First-principles data

Q: What does r2SCAN+rVV10 give for Cd5Te4S [P3m1]?
A: The modulus of elasticity in shear is 13 GPa and the modulus of elasticity in tension is 36 GPa.

Q: What does r²SCAN give for hexagonal Ca2Co12Si7 [P-6]?
A: The modulus of elasticity in shear is 88 GPa and the modulus of elasticity in tension is 222 GPa.

Q: What does r²SCAN give for cubic Sc3MgC [Pm-3m]?
A: The modulus of elasticity in shear is 66 GPa and the modulus of elasticity in tension is 158 GPa.

Q: What does r²SCAN give for Ca24Ru5MoO36 [P-3]?
A: The modulus of elasticity in shear is 56 GPa and the modulus of elasticity in tension is 145 GPa.

Q: What does r2SCAN+U give for triclinic Gd3CuO6 [P-1]?
A: The modulus of elasticity in shear is 58 GPa and the modulus of elasticity in tension is 153 GPa.

Task: estimate the r²SCAN result for orthorhombic Ti2VIn [Cmcm].
Answer: modulus of elasticity in shear 58 GPa and modulus of elasticity in tension 146 GPa

Q: What does r²SCAN give for cubic Co7Si16As [Fm-3m]?
A: The modulus of elasticity in shear is 72 GPa and the modulus of elasticity in tension is 190 GPa.

Q: What does r2SCAN+rVV10 give for orthorhombic CdGe2Te3 [Immm]?
A: The modulus of elasticity in shear is 31 GPa and the modulus of elasticity in tension is 79 GPa.